DFT results

crystal	case	method	remark	absolute IR intensity A per cell (E-field perpendicular to the surface) [km/mol]
α-cristobalite SiO2(101) surface with 4.9 single silanol groups per nm²	band of the bend of OH bonded to Si (mixed with the Si-O stretch of OH bonded to Si; 2 modes per cell) at the reacting site before the step O-HfBr3* + NH3 → O-HfBr2(NH2)* + HBr (earlier: HfBr4 binds at O-H and loses Br as HBr), supercell cross-section 1.6 nm²	HSE06-D3(BJ)	not checked against measurements	150